First-principles data

Q: What does DFT (r2SCAN) give for a substitutionally disordered alloy of (Ir0.238Rh0.762)2P (Fm-3m)?
A: The mixing energy is -2.5 meV/atom, the regular-solution interaction parameter is -0.021 eV per shared site, the crystal density is 11.05 g/cc and the (V − V_Vegard)/V_Vegard is 0.0 %.

Q: What does DFT (r2SCAN) give for the (100) surface of BaGd2PdO5 (P4/mbm) (ending in Gd over 2 O, from the bulk band edges)?
A: The E_vac − E_CBM is 1.4 eV.

Q: What does r2SCAN+rVV10 with HSE06 band edges give for a native Se interstitial in Bi1 Sb3 Se6 (P2_1/m) (at the allowed chemical potentials that minimize its formation energy) (remark: further charges may be stable)?
A: The formation energy in the 0 charge state with the Fermi level at the valence band maximum is 0.80 eV, the formation energy in the -1 charge state with the Fermi level at the valence band maximum is 2.26 eV and the formation energy in the -2 charge state with the Fermi level at the valence band maximum is 2.62 eV.

Task: estimate the DFT (r2SCAN) result for Ag3 In2 O12 P3(100) (C2/c) (terminated by O over O and Ag3P, from the bulk band edges).
Answer: E_vac − E_CBM 4.4 eV

Q: What does r2SCAN+rVV10 with HSE06 band edges give for a Ga vacancy defect in Cu2 Ga2 S1 Te3 (C2) (at the allowed chemical potentials that minimize its formation energy) (remark: further charges may be stable)?
A: The formation energy in the 0 charge state with the Fermi level at the valence band maximum is 2.19 eV, the formation energy in the -1 charge state with the Fermi level at the valence band maximum is 2.22 eV, the formation energy in the -2 charge state with the Fermi level at the valence band maximum is 2.58 eV and the formation energy in the -3 charge state with the Fermi level at the valence band maximum is 3.25 eV.

Q: What does r2SCAN+U give for Ba2 Co1 O6 Ru1(110) (C2/m) (terminated by a half layer of Co over Ba)?
A: The position of filled surface states above the valence band edge is 0.21 eV and the tensile surface stress τ averaged over in-plane directions is 0.1 N/m.

Task: estimate the DFT (r2SCAN) result for the (110) surface of KSm(SO4)2·H2O (P21/c) (ending in O over KO and KH).
Answer: perpendicular relaxation of the outermost oxygen atoms away from the slab's central plane -0.09 Å

Q: What does r2SCAN+rVV10 give for Si1 Te3 Yb1 (R-3)?
A: The area-normalized exfoliation energy is 15.7 meV/Å², the E_exfol/atom is 72 meV/atom, the E_exf (unrelaxed layer) is 18.9 meV/Å², the single-layer electronic density of states at the Fermi energy is 0.58 per eV per atom and the work function of the layer is 5.92 eV.